{"formula": "WReSe4", "sg": "P21/m", "xc": "optB88-vdW", "cell volume per atom [Å³/atom]": 22}
{"formula": "Al3V3N8", "sg": "P-6", "xc": "PBEsol", "cell volume per atom [Å³/atom]": 12}